{"formula": "wurtzite Al0.67Sc0.33N with Mg on 2.08% of the cation sites and Si on 2.08% of the cation sites", "case": "stress-free, one quasi-random Al30Sc16SiMgN48 cell, single domain", "xc": "r2SCAN", "remark": "not checked against measurements", "33 component of the piezoelectric stress tensor e [C m⁻²]": 2.40, "31 component of the piezoelectric stress tensor e [C m⁻²]": -0.69, "15 component of the piezoelectric stress tensor e [C m⁻²]": -0.23, "piezoelectric modulus e31,f of a laterally clamped film [C m⁻²]": -2.16}
{"formula": "gaseous ZnPh", "case": "name: phenylzinc", "xc": "binary-encounter-Bethe (BEB) theory on G0W0 levels//ωB97X-D3(BJ)", "remark": "not checked against measurements", "peak position of the electron-impact ionization cross section [eV]": 72}
{"formula": "amorphous In-Ga-Zn-O (In:Ga:Zn = 2:1:3)", "case": "O atom (bonded to 2 In and 2 Zn; 3.22 Å from the defect) at an O vacancy (charge +2; the missing O was bonded to 3 In and 1 Zn; nearest metals In at 2.3 Å, In at 2.3 Å, In at 2.4 Å, Zn at 2.8 Å and Zn at 3.3 Å)", "xc": "r2SCAN", "remark": "not checked against measurements; a learned potential made the glass; without the cell's charged background, about 0.2 eV higher per unit of positive charge; with the core hole its sign may differ", "O 1s binding energy shift without final-state effects, relative to the O average in the defect-free film [eV]": 0.50, "O 1s binding energy shift in the initial-state approximation, relative to the same atom without the defect [eV]": 0.31}
{"formula": "amorphous In2O3", "case": "In atom (neighbours O at 2.10, 2.11, 2.12 and 2.16 Å; H at 1.99 Å; nearest metal In at 3.09 Å; 1.99 Å from the defect) at an O vacancy holding two H (charge 0; as two H on metals; the missing O was bonded to 4 In; nearest metals In at 2.0 Å, In at 2.2 Å, In at 2.3 Å, In at 2.4 Å and In at 3.3 Å)", "xc": "LAK ΔSCF on r2SCAN geometries", "remark": "not checked against measurements; a learned potential made the glass", "XPS chemical shift ΔEb of the In 3d level relative to its mean in the defect-free film [eV]": 0.33}
{"formula": "amorphous In-Ga-Zn-O (In:Ga:Zn = 1:2:1)", "case": "O atom (bonded to 2 Ga and 1 Zn; 2.45 Å from the defect) at an O vacancy holding two H (charge 0; as two H on metals; the missing O was bonded to 2 Ga and 1 Zn; nearest metals Zn at 1.7 Å, Ga at 1.9 Å, Ga at 2.1 Å, Ga at 3.1 Å and Zn at 3.3 Å)", "xc": "HSE06 on r2SCAN geometries", "remark": "such values missed their lab check; a learned potential made the glass", "¹⁷O quadrupole coupling constant (C_Q) [MHz]": -5.07}
{"formula": "indium monophosphide", "case": "H interstitial complexed with Si incorporated on the In sublattice, charge 0, atom: Si with 1 H at 1.53 Å and 4 P at 2.30 to 2.82 Å, part of the defect", "xc": "r2SCAN", "ground-state Bader charge of Si [e]": 1.94}
{"formula": "Nb in place of one Si atom 2.6 Å below the Si/Ti-terminated Ti5Si3(0001) surface", "xc": "BEEF-vdW on rescaled rev-vdW-DF2 geometries", "remark": "the same calculation in rev-vdW-DF2 missed its lab check on pure metals", "E_f(Nb_Si) with respect to solid Nb and Si [eV]": 3.04, "segregation energy relative to the equivalent site 5.1 Å below the surface (negative if this site is favored) [eV]": -0.33}
{"formula": "Si (Fd-3m) doped with 0.781 at.% substitutional In (3.9×10²⁰ cm⁻³)", "case": "neutral dopants arranged periodically, fixed undoped r2SCAN cell, without spin-orbit interaction", "xc": "LAK on r2SCAN geometries", "remark": "the same calculation in HSE06 missed its lab check", "calculated bandgap shift of the undoped host with the same number of holes and a uniform compensating background [eV]": 0.008, "hole optical effective mass (undoped host, same hole concentration, jellium background) [m_0]": 0.361, "unscreened ħω_p (undoped host, same hole concentration in jellium) [eV]": 1.22}